Calculated properties

amorphous InGaZnO_x (In/Ga/Zn molar ratio 1/1/2), O atom (bonded to 2 Ga and 1 Zn; 2.86 Å from the defect) at interstitial H (charge -1; as H on metal; nearest metals Ga at 1.6 Å, Ga at 2.4 Å, In at 2.4 Å, Zn at 2.5 Å and Zn at 3.2 Å) by LAK on r2SCAN geometries (remark: such values missed their lab check; a learned potential made the glass; usually not the lowest form at this charge) => quadrupole coupling C_Q of ¹⁷O 3.82 MHz
adsorbed CH3O on Ir(211) by rev-vdW-DF2 => net Bader charge on the adsorbate -0.39 e, work function change on adsorption (one adsorbate per 1.09 nm²) -0.38 eV, highest harmonic wavenumber of the adsorbate 3019 cm-1
reaction MoCp(CO)2(NO)(g) + 3/2 O2(g) → Mo(s) + HCN(g) + 6 CO(g) + 2 H2(g) by r2SCAN+rVV10//rev-vdW-DF2 (remark: this method missed its lab check, putting depositions too far uphill) => electronic reaction energy 1.12 eV, reaction free energy with each gas at 1 bar (200 °C) -4.20 eV, reaction free energy with each gas at 1 bar (300 °C) -5.15 eV, reaction free energy with each gas at 1 bar (400 °C) -6.11 eV
gas-phase dissociation HfCpF2 → HfCpF + F by ωB97M-V//ωB97X-D3(BJ) (remark: not checked against measurements; spin-contaminated) => bond dissociation energy at 0 K 6.69 eV
the aqueous cleavage of the Si-N bond of Si(OPO(OH)2)(OH)2-NHSiH3 (a cluster model of nitride in phosphoric acid) by acid hydrolysis with H3O⁺, 3 further explicit waters, etchant at 1 mol/L, associative path by ωB97M-V/C-PCM//B3LYP-D4 (remark: this method missed its lab check) => Gibbs energy of the product complex relative to the separated reactants (25 °C) -54.6 kJ/mol
gaseous RhO(OH)2⁻, singlet, anion of: dihydroxooxorhodium by ωB97M-V//ωB97X-D3(BJ) (remark: a ground state's spin is unsure) => electronic energy of the triplet relative to the singlet 0.02 eV
dissociation of SiI3N(C(CH3)(NCH3))(CH3)* into SiI2N(C(CH3)(NCH3))(CH3)* and I* on Si-terminated NiSi2(111) by harmonic transition-state theory on optB88-vdW//rev-vdW-DF2 (remark: the same calculation in rev-vdW-DF2 missed its lab check on barriers) => log10 of the backward rate constant in s⁻¹ (300 °C, per site at unit coverages) -1.0, log10 of the reaction probability per collision from the gas (300 °C) -0.8
bare GaN(10-10) slab, etch step (*Cl)2(*N)GaCl → the surface without it + GaCl3(g) (GaCl3 leaving; once the site has reacted with 3 Cl2), periodic slab with a lateral area of 0.99 nm² by HSE06-D3(BJ)//r2SCAN+rVV10 (remark: not checked against measurements) => reaction energy (to the separated products) 2.09 eV, desorption energy of the gaseous product 3.22 eV
AlH3F(ads) → AlH3(ads) + F(ads) on RhAl(110) with mixed Al/Rh termination by RPBE//rev-vdW-DF2 => activation barrier from the adsorbed reactant 1.26 eV
Ba-substituted perovskite SrTiO3 (3 Ba on Sr sites per 4 formula units), lowest arrangement found, (110) film at +2% biaxial strain, space group Pm, pseudocubic axes a ≤ b, single domain at 0 K and fixed strain by r2SCAN+rVV10 with PBEsol's Born charges and ε∞ (remark: this method missed its lab check; for one orientation of the dopants; the cell is polar, so this may be a frozen ferroelectric's response; omits the quantum motion that keeps real SrTiO3 non-polar) => lowest principal static permittivity 25.2, middle principal static permittivity 53.3, highest principal static permittivity 54.6
otherwise hydrogen-covered silicon (110) face, band of the wag of H bonded to two Si (one mode per cell) at the reacting site after the step Si2H5* → SiH* + SiH4(g) (at two bonded surface atoms (Si-Si2H5 and Si-H)), lateral cell size 1.3 nm² by GGA-PBEsol (remark: not checked against measurements; the product may have lower forms; rough, from few k-points) => infrared intensity (per cell, summed over both in-plane directions) 710 km/mol
wet-etch reaction in which aqueous HF2⁻ breaks the Si-Si bond of silicon modeled as a Si(SiH3)(OH)2-SiH3 cluster, 3 added explicit waters, c(etchant) = 1 mol/L, along the associative path by DLPNO-CCSD(T)/CBS//B3LYP-D4 plus ωB97M-V/SMD solvation (remark: this method missed its lab check) => Gibbs energy barrier at 25 °C (largest rise from the reactants or any minimum reached first) 56.9 kJ/mol, log10 of the Eyring rate per bond in s⁻¹ (25 °C, 1 mol/L of etchant) 2.8
a-Al2O3, surface OH number density = 7.2 per nm², etch step *Al + *OH + HF(g) + NH3(g) → *Al-F + H2O(g) + NH3(g) (HF turning OH into H2O, with NH3 as the proton's relay), lateral cell area of 1.11 nm² by r2SCAN+rVV10 (remark: not checked against measurements; one patch of a glass that a learned potential made; the surface is metastable, as it has a lower form) => co-adsorption energy of both molecules before reaction (negative if bound) -1.72 eV, reaction energy (from the separated reactants to the separated products) -0.66 eV, reaction energy (from the separated reactants to the adsorbed products, before desorption) -1.86 eV, desorption energy of both gaseous products 1.20 eV
H/O/TiN(111) with a full O layer on the next-layer N sites and an H:O ratio of 1:3, H sitting on O, tricarbonyl(trimethylenemethane)ruthenium adsorbed, lateral cell area: 0.93 nm² by transition-state theory on optB88-vdW//r2SCAN+rVV10 (remark: not checked against measurements) => Arrhenius activation energy of molecular desorption (250 °C) 0.69 eV, log10 of the rate constant of molecular desorption in s⁻¹ (150 °C) 8.9, log10 of the rate constant of molecular desorption in s⁻¹ (250 °C) 10.5, log10 of the rate constant of molecular desorption in s⁻¹ (350 °C) 11.6, log10 of the rate constant of molecular desorption in s⁻¹ (450 °C) 12.3
splitting of adsorbed SiI3N(C(CH3)(NCH3))(CH3) into surface-bound SiI3 and N,N'-dimethylacetamidinate fragments on the NiSi(111) face terminated by both nickel and silicon, Me-amd: N,N'-dimethylacetamidinate by harmonic transition-state theory on optB88-vdW//rev-vdW-DF2 (remark: the same calculation in rev-vdW-DF2 missed its lab check on barriers; a lower path, on which other bonds change too, may exist; only an estimate, as no saddle converged) => log10 of the backward rate constant in s⁻¹ (300 °C, per site at unit coverages) -11.4, log10 of the reaction probability per collision from the gas (300 °C) -3.5
α-cristobalite SiO2(101) with 4.9 Si-H per nm², MoOCl4 adsorbed, 1.63 nm² cell, gas at 10 Pa by transition-state theory on r2SCAN+rVV10 (remark: not checked against measurements) => log10 of the equilibrium fractional coverage by the intact molecule, ignoring reactions (250 °C) -8.8
an adatom of Si on free-standing monolayer 2H-MoSe2 by HSE (remark: the same atoms are lower as another defect; not checked against measurements) => formation energy when neutral (from diamond-structure Si) 3.54 eV
HfO2/nitrided SiO2 on Si(001), O atom (bonded to 2 Si at 1.61 to 1.64 Å with an angle of 129°; 3.1 Å into the amorphous SiO2 from the Si/SiO2 interface at the channel's lower face) in a stack by r2SCAN ΔSCF on HSE06 geometries (remark: atoms' shifts narrowly missed their lab check; one small model of the interface) => core-level O 1s binding-energy shift (relative to the mean line inside the amorphous SiO2 on the channel's upper face) 0.16 eV
amorphous In-Ga-O with In:Ga = 3:1, In atom (bonded to 5 O; 3.90 Å from the defect) at an O vacancy holding two H (charge 0; as two H on metals; the missing O was bonded to 1 In and 2 Ga; nearest metals Ga at 1.8 Å, In at 2.2 Å, Ga at 2.5 Å, Ga at 2.9 Å and Ga at 3.5 Å) by HSE06 on r2SCAN geometries (remark: such values missed their lab check, which had only other elements; a learned potential made the glass) => quadrupole coupling C_Q of ¹¹⁵In 278 MHz
gas-phase reaction BCl3(SMe2) → BCl3 + Me2S by CCSD(T)//PBE0-D3(BJ) => bond dissociation enthalpy at 298 K 63.8 kJ/mol
an isolated pair of neutral Ba atoms, lowest electronic state found, the interaction energy over the bare nuclei's repulsion by scalar-relativistic r2SCAN (remark: not checked against measurements) => screening function (0.35 Å apart) 0.0846, screening function (0.4 Å apart) 0.0667, screening function (0.45 Å apart) 0.0536, screening function (0.5 Å apart) 0.0425, screening function (0.6 Å apart) 0.0279, screening function (0.7 Å apart) 0.0198
amorphous InGaZnO4 of low density (5.53 g/cm³), In atom (bonded to 6 O; to 5 O without the defect; 3.78 Å from the defect) at interstitial H (charge -1; as H on metal; nearest metals Ga at 1.7 Å, Zn at 1.8 Å, Zn at 2.1 Å, Zn at 3.3 Å and Ga at 3.7 Å) by r²SCAN (remark: not checked against measurements; a learned potential made the glass; usually not the lowest form at this charge; includes a lasting rearrangement of the glass; without the cell's charged background, about 0.2 eV higher per unit of positive charge; with the core hole its sign may differ) => initial-state In 1s binding-energy shift (relative to its element's mean in the defect-free film) 0.30 eV, initial-state In 1s binding-energy shift (relative to the same atom without the defect) -0.10 eV
gas-phase dissociation GaMe2I⁺ → GaMe2 + I⁺ by ωB97M-V//ωB97X-D3(BJ) (remark: not checked against measurements) => dissociation energy at 0 K 4.99 eV
boron nitride (F-43m), Ru_i by HSE (remark: a lower state may be missing; this method missed its lab check) => highest stable charge 2 e, lowest stable charge -2 e